First-principles data

According to hybrid DFT (HSE06), huntite-type CeSc3(BO3)4 has a calculated band gap of 4.79 eV. According to r2SCAN shifted to the HSE06 gap, monoclinic Na2CrO4·4H2O (space group P21/c) has an index of refraction for 589 nm light polarized perpendicular to the bc-plane of 1.66, a refractive index along the b axis at 589 nm of 1.67 and a refractive index n_c at 589 nm of 1.70. In experiments on Na2CrO4(H2O)4 (phase not stated), the refractive index is 1.561 (at 589 nm, greatest principal value) and the refractive index is 1.447 (at 589 nm, middle principal value). At the DFT (r2SCAN) level, monoclinic Ca2In3Ga2 (space group C2/m) shows a spectral reflectance R(λ) at 450 nm of 65 %, a spectral reflectance R(λ) at 550 nm of 68 %, a spectral reflectance R(λ) at 633 nm of 69 % and a spectral reflectance R(λ) at 650 nm of 69 %. At the r2SCAN+rVV10 level, rhombohedral Sn4GeTe5 (space group R-3m) shows an enthalpy of formation of -0.23 eV per atom.